DFT results

LiInS2 [P-4m2]
functional: DFT (LDA)
electron effective mass: 0.22 m_e

KNa4Br5 [R-3m]
functional: DFT (LDA)
electron effective mass: 0.30 m_e

CaHfN2 [I41/amd]
functional: r²SCAN+rVV10
electron effective mass: 0.17 m_e

KNa4I5 [R-3m]
functional: rMS-RPBEl
electron effective mass: 0.33 m_e

RbZnP [P63/mmc]
functional: DFT-r2SCAN
remark: doubtful
electron effective mass: 0.18 m_e

pyrochlore lutetium hafnate
functional: optB88-vdW
electron effective mass: 0.53 m_e

TlSeO3F [P21/m]
functional: DFT-PBEsol
electron effective mass: 0.69 m_e

GePtO4 [I41md]
functional: DFT-PBEsol
electron effective mass: 0.44 m_e

Ga4B3P7 [R3m]
functional: DFT-HSE06
electron effective mass: 0.31 m_e

SiN3Cl [P21/m]
functional: DFT-PBEsol
electron effective mass: 1.54 m_e

Mg2Hg2SeTe3 [P-4m2]
functional: DFT-PBEsol
electron effective mass: 0.06 m_e

Al4P2AsSb [R3m]
functional: DFT-r2SCAN
electron effective mass: 0.34 m_e

AlGa4N3O3 [Pmm2]
functional: MS0
electron effective mass: 0.26 m_e

LuInGa2N4 [I-4]
functional: optB88-vdW
electron effective mass: 0.18 m_e

AuSnAs [R3m]
functional: DFT (LDA)
electron effective mass: 0.06 m_e

Cd2SrS3 [Immm]
functional: DFT-PBEsol
electron effective mass: 0.14 m_e